DFT results

Q: What does r2SCAN meta-GGA give for germanium disulfide [I-42d, #122]?
A: The size of the S NMR quadrupolar coupling CQ is 30.3 MHz and the highest zero-field quadrupole resonance frequency of the S nuclei is 16.2 MHz.

Task: estimate the r2SCAN meta-GGA result for SrBi2HfO6 [R3, #146].
Answer: size of the Hf NMR quadrupolar coupling CQ 979 MHz and highest zero-field quadrupole resonance frequency of the Hf nuclei 210 MHz

Task: estimate the r2SCAN meta-GGA result for Hf3Zr3AlBi2 [P-62m, #189].
Answer: size of the Zr NMR quadrupolar coupling CQ 37.3 MHz, highest zero-field quadrupole resonance frequency of the Zr nuclei 10.7 MHz, Al-site Vzz -2.34 ×10²¹ V/m², Al quadrupolar asymmetry parameter ηQ 0.00, size of the Al NMR quadrupolar coupling CQ 8.29 MHz and highest zero-field quadrupole resonance frequency of the Al nuclei 2.49 MHz

Task: estimate the r2SCAN meta-GGA result for Rh4Pt2Sn2B [I4/mmm, #139].
Answer: size of the B NMR quadrupolar coupling CQ 0.196 MHz and highest zero-field quadrupole resonance frequency of the B nuclei 0.098 MHz

Task: estimate the r2SCAN meta-GGA result for MgVB4 [P6/mmm, #191].
Answer: size of the V NMR quadrupolar coupling CQ 2.16 MHz, highest zero-field quadrupole resonance frequency of the V nuclei 0.448 MHz, B-site Vzz 0.83 ×10²¹ V/m², B quadrupolar asymmetry parameter ηQ 0.01, size of the B NMR quadrupolar coupling CQ 0.814 MHz and highest zero-field quadrupole resonance frequency of the B nuclei 0.407 MHz

Q: What does r2SCAN meta-GGA give for LiGaSnF6 [P312, #149]?
A: The size of the Ga NMR quadrupolar coupling CQ is 1.97 MHz, the highest zero-field quadrupole resonance frequency of the Ga nuclei is 0.985 MHz, the Sn-site Vzz is -2.88 ×10²¹ V/m², the Sn quadrupolar asymmetry parameter ηQ is 0.00, the F-site Vzz is 8.61 ×10²¹ V/m² and the F quadrupolar asymmetry parameter ηQ is 0.43.

Q: What does r2SCAN meta-GGA give for SrTaO2N [Cc]?
A: The size of the Ta NMR quadrupolar coupling CQ is 959 MHz, the highest zero-field quadrupole resonance frequency of the Ta nuclei is 190 MHz, the N-site Vzz is -2.85 ×10²¹ V/m², the N quadrupolar asymmetry parameter ηQ is 0.25, the size of the N NMR quadrupolar coupling CQ is 1.41 MHz and the highest zero-field quadrupole resonance frequency of the N nuclei is 1.14 MHz.

Task: estimate the r²SCAN+rVV10 result for RbKNaAs [P-3m1, #164].
Answer: size of the K NMR quadrupolar coupling CQ 1.21 MHz, highest zero-field quadrupole resonance frequency of the K nuclei 0.603 MHz, Na-site Vzz 1.96 ×10²¹ V/m², Na quadrupolar asymmetry parameter ηQ 0.00, size of the Na NMR quadrupolar coupling CQ 4.94 MHz and highest zero-field quadrupole resonance frequency of the Na nuclei 2.47 MHz

Q: What does r2SCAN meta-GGA give for BaSbS2F [P4/nmm, #129]?
A: The size of the Sb NMR quadrupolar coupling CQ is 373 MHz, the highest zero-field quadrupole resonance frequency of the Sb nuclei is 112 MHz, the F-site Vzz is 1.53 ×10²¹ V/m² and the F quadrupolar asymmetry parameter ηQ is 0.00.

Task: estimate the r2SCAN meta-GGA result for Ni3Pd3Pt [R-3, #148].
Answer: size of the Pd NMR quadrupolar coupling CQ 16.9 MHz and highest zero-field quadrupole resonance frequency of the Pd nuclei 4.88 MHz

Q: What does r²SCAN+rVV10 give for Sr2GeAsP [P21/m, #11]?
A: The size of the As NMR quadrupolar coupling CQ is 161 MHz, the highest zero-field quadrupole resonance frequency of the As nuclei is 83.1 MHz, the P-site Vzz is 9.78 ×10²¹ V/m² and the P quadrupolar asymmetry parameter ηQ is 0.25.

Task: estimate the r2SCAN meta-GGA result for monazite-type calcium sulfate.
Answer: size of the S NMR quadrupolar coupling CQ 0.762 MHz and highest zero-field quadrupole resonance frequency of the S nuclei 0.387 MHz

Task: estimate the r²SCAN+rVV10 result for ScCr2Te4 [C2/m, #12].
Answer: size of the Cr NMR quadrupolar coupling CQ 3.03 MHz and highest zero-field quadrupole resonance frequency of the Cr nuclei 1.52 MHz

Q: What does r2SCAN meta-GGA give for MnRhPdAl [I-4m2, #119]?
A: The size of the Al NMR quadrupolar coupling CQ is 0.852 MHz and the highest zero-field quadrupole resonance frequency of the Al nuclei is 0.256 MHz.

Task: estimate the r²SCAN+rVV10 result for ordered SrAuSb0.5As0.5 [P-6m2, #187].
Answer: size of the Sb NMR quadrupolar coupling CQ 236 MHz, highest zero-field quadrupole resonance frequency of the Sb nuclei 70.9 MHz, As-site Vzz -19.6 ×10²¹ V/m², As quadrupolar asymmetry parameter ηQ 0.00, size of the As NMR quadrupolar coupling CQ 148 MHz and highest zero-field quadrupole resonance frequency of the As nuclei 73.8 MHz

Task: estimate the r²SCAN+rVV10 result for LaCrC [P4/nmm, #129].
Answer: size of the Cr NMR quadrupolar coupling CQ 6.94 MHz, highest zero-field quadrupole resonance frequency of the Cr nuclei 3.47 MHz, C-site Vzz 0.21 ×10²¹ V/m² and C quadrupolar asymmetry parameter ηQ 0.00

Q: What does r²SCAN+rVV10 give for Au3In2Bi2 [C2/m, #12]?
A: The size of the Bi NMR quadrupolar coupling CQ is 175 MHz and the highest zero-field quadrupole resonance frequency of the Bi nuclei is 29.2 MHz.

Task: estimate the r²SCAN+rVV10 result for C16H8F4I2N2S [C2/c, #15].
Answer: size of the S NMR quadrupolar coupling CQ 37.0 MHz, highest zero-field quadrupole resonance frequency of the S nuclei 20.6 MHz, I-site Vzz 132 ×10²¹ V/m², I quadrupolar asymmetry parameter ηQ 0.06, size of the I NMR quadrupolar coupling CQ 2202 MHz and highest zero-field quadrupole resonance frequency of the I nuclei 660 MHz

Task: estimate the r²SCAN+U result for Ba2CoRuO6 [I4/mmm].
Answer: size of the Co NMR quadrupolar coupling CQ 80.0 MHz, highest zero-field quadrupole resonance frequency of the Co nuclei 16.0 MHz, Ru-site Vzz -7.16 ×10²¹ V/m², Ru quadrupolar asymmetry parameter ηQ 0.08, size of the Ru NMR quadrupolar coupling CQ 79.6 MHz and highest zero-field quadrupole resonance frequency of the Ru nuclei 23.9 MHz

Q: What does r²SCAN+rVV10 give for RbPdAsS4 [I4/mcm, #140]?
A: The size of the As NMR quadrupolar coupling CQ is 23.8 MHz, the highest zero-field quadrupole resonance frequency of the As nuclei is 11.9 MHz, the S-site Vzz is 18.1 ×10²¹ V/m², the S quadrupolar asymmetry parameter ηQ is 0.83, the size of the S NMR quadrupolar coupling CQ is 30.3 MHz and the highest zero-field quadrupole resonance frequency of the S nuclei is 16.8 MHz.

Task: estimate the r2SCAN meta-GGA result for TiMnGe [P-62m, #189].
Answer: size of the Mn NMR quadrupolar coupling CQ 9.76 MHz and highest zero-field quadrupole resonance frequency of the Mn nuclei 2.87 MHz

Task: estimate the r²SCAN+U result for MnIn2F5 [Pbcn, #60].
Answer: size of the In NMR quadrupolar coupling CQ 231 MHz and highest zero-field quadrupole resonance frequency of the In nuclei 37.9 MHz

Q: What does r²SCAN+rVV10 give for LiHI3 [P-1, #2]?
A: The size of the H NMR quadrupolar coupling CQ is 0.077 MHz and the highest zero-field quadrupole resonance frequency of the H nuclei is 0.058 MHz.

Q: What does r²SCAN+rVV10 give for KGaThBr6 [P-31c, #163]?
A: The size of the Ga NMR quadrupolar coupling CQ is 1.90 MHz, the highest zero-field quadrupole resonance frequency of the Ga nuclei is 0.950 MHz, the Th-site Vzz is 4.33 ×10²¹ V/m², the Th quadrupolar asymmetry parameter ηQ is 0.00, the size of the Th NMR quadrupolar coupling CQ is 326 MHz and the highest zero-field quadrupole resonance frequency of the Th nuclei is 97.7 MHz.

Task: estimate the r2SCAN meta-GGA result for LaCuAl6 [P4/mmm, #123].
Answer: size of the Cu NMR quadrupolar coupling CQ 9.73 MHz and highest zero-field quadrupole resonance frequency of the Cu nuclei 4.87 MHz

Q: What does r2SCAN meta-GGA give for MgZrAs2 [R-3m]?
A: The size of the Zr NMR quadrupolar coupling CQ is 6.30 MHz, the highest zero-field quadrupole resonance frequency of the Zr nuclei is 1.89 MHz, the As-site Vzz is -0.73 ×10²¹ V/m², the As quadrupolar asymmetry parameter ηQ is 0.00, the size of the As NMR quadrupolar coupling CQ is 5.49 MHz and the highest zero-field quadrupole resonance frequency of the As nuclei is 2.75 MHz.

Task: estimate the r2SCAN meta-GGA result for HfV2Mo [Immm, #71].
Answer: size of the V NMR quadrupolar coupling CQ 0.741 MHz, highest zero-field quadrupole resonance frequency of the V nuclei 0.146 MHz, Mo-site Vzz -3.97 ×10²¹ V/m², Mo quadrupolar asymmetry parameter ηQ 0.23, size of the Mo NMR quadrupolar coupling CQ 2.11 MHz and highest zero-field quadrupole resonance frequency of the Mo nuclei 0.627 MHz

Task: estimate the r²SCAN+rVV10 result for BaLuCuTe2Se [Cmcm, #63].
Answer: size of the Lu NMR quadrupolar coupling CQ 146 MHz, highest zero-field quadrupole resonance frequency of the Lu nuclei 31.3 MHz, Cu-site Vzz 0.29 ×10²¹ V/m², Cu quadrupolar asymmetry parameter ηQ 0.17, size of the Cu NMR quadrupolar coupling CQ 1.52 MHz and highest zero-field quadrupole resonance frequency of the Cu nuclei 0.764 MHz

Q: What does r2SCAN meta-GGA give for Pd3SbAs [C2/m, #12]?
A: The size of the As NMR quadrupolar coupling CQ is 76.4 MHz and the highest zero-field quadrupole resonance frequency of the As nuclei is 38.4 MHz.

Q: What does r²SCAN+rVV10 give for C11H14BrNO2 [P-1, #2]?
A: The size of the Br NMR quadrupolar coupling CQ is 547 MHz and the highest zero-field quadrupole resonance frequency of the Br nuclei is 274 MHz.

Q: What does r2SCAN meta-GGA give for Pd3Zn3Al [R-3m]?
A: The size of the Zn NMR quadrupolar coupling CQ is 20.2 MHz, the highest zero-field quadrupole resonance frequency of the Zn nuclei is 6.07 MHz, the Al-site Vzz is 2.81 ×10²¹ V/m², the Al quadrupolar asymmetry parameter ηQ is 0.00, the size of the Al NMR quadrupolar coupling CQ is 9.97 MHz and the highest zero-field quadrupole resonance frequency of the Al nuclei is 2.99 MHz.

Q: What does r²SCAN+rVV10 give for SrLaAuSeS2 [Cmcm, #63]?
A: The size of the S NMR quadrupolar coupling CQ is 16.5 MHz and the highest zero-field quadrupole resonance frequency of the S nuclei is 8.23 MHz.